Simulation summary

At the PBEsol level, La2Ni3PtSi2Ge2 (I212121) shows an electronic density of states near the Fermi level (within about 0.4 eV) of 0.585 states/eV per atom and a ΔH_mix relative to La₂Ni₃PtGe₄ (P-4m2) and La₂Ni₃PtSi₄ (P-4m2) of 3.139 meV/atom.